Simulation summary

an O vacancy with added F near the interface of amorphous La2O3 on amorphous SiO2, 6.1 Å into the amorphous La2O3 from interface 1
functional: r2SCAN
remark: one site in one model; a nearby site is lower; a lower state of another sort isn't counted; a lower structure may be missing; includes a wider rearrangement of the stack; not checked against measurements
binding energy (positive if bound) relative to interstitial F 5.2 Å into the amorphous La2O3 (Fermi level at mid-gap of amorphous La2O3): 0.95 eV